At the LDA level, orthorhombic TiIr5 in Cmmm shows a DOS near E_F (about ±0.2 eV) of 0.831 states/eV per atom.
At the vdW-DF2 level, monoclinic Sc3BiSeTe5 in Cm (-1% biaxial strain in the (100) plane) shows a cell volume per atom of 33.6 Å3/atom.
According to PBEsol, tetragonal HfAlSe in P4/nmm (on the lattice of HfGaSe) (remark: doubtful: two programs disagree under PBEsol) has a c-axis resistivity scaling figure of merit (ρ_0λ) of 32.92 10⁻¹⁶ Ω m².
According to LDA, rhombohedral In3Ga2N4As in R3m (+2.25% uniaxial strain along [0001]) has a DOS near E_F (about ±0.2 eV) of 0.041 states/eV per atom.
According to r2SCAN, orthorhombic NaYSeTe in I212121 has a lattice parameter along the a axis of 7.504 Å, a b-axis lattice constant of 7.560 Å, a unit cell dimension c of 9.537 Å, a ρ_calc of 3.910 g/cm^3, a mean NN distance of 2.829 Å and a minimum first-shell distance around Te of 2.966 Å.
According to LDA, rhombohedral BaVO2 in R-3m (remark: not the ground state) has a DOS near E_F (about ±0.2 eV) of 1.280 states/eV per atom, an average electron speed at the Fermi level of 1.305 10⁵ m/s, a spin polarization near the Fermi level of 77.84 % and a largest local magnetic moment (spin contribution) of 1.573 Bohr magnetons.
At the EAM (force field) level, orthorhombic Zr4PtCu in Cmmm (remark: doubtful: it relaxed to a cell whose proportions differ from the given one's by over 8%) shows a bulk modulus B of 119 GPa.
According to r2SCAN-L, orthorhombic TaNbAsP in Pmm2 has a DOS near E_F (about ±0.2 eV) of 0.109 states/eV per atom.
At the HSE06 level, tetragonal AgHg2GaTe4 in I-42m (-1.2% biaxial strain in the (001) plane) shows a calculated bandgap of 0.56 eV.
According to WC, rhombohedral Ti2GeN in R-3m has a DOS near E_F (about ±0.2 eV) of 0.647 states/eV per atom and an average electron speed at the Fermi level of 3.948 10⁵ m/s.
According to LDA, FeCoS2 in P-4m2 has a frequency of the lowest Γ-point optical mode (negative values denote imaginary frequencies) of 244.8 cm^-1.
According to PBEsol, LaZr2CoIr in Cmcm has a DOS near E_F (about ±0.2 eV) of 0.720 states/eV per atom, a modulus of rigidity (Hill average) of 33.78 GPa, a Young's modulus (Voigt–Reuss–Hill average) of 92.71 GPa, a polycrystalline Poisson's ratio ν (Hill average) of 0.372, a v_L (polycrystal) of 4.263 km s⁻¹ and a S-wave velocity of the polycrystalline material of 1.923 km s⁻¹.
According to PET-MAD-S 1.6 (machine-learned potential), trigonal Mg4Zn4S5Se3 in P3m1 has an E_f of -1.25 eV per atom.
According to r2SCAN, trigonal Ba2Cu in P-3m1 has an E_f of 0.07 eV per atom.
According to HSE06, tetragonal BeCu2SiSe4 in I-42m has an E_f of -0.53 eV per atom.
At the PBEsol level, tetragonal SrCa2NP in P4/mmm shows a frequency of the lowest Γ-point optical mode (negative values denote imaginary frequencies) of -67.38 cm^-1.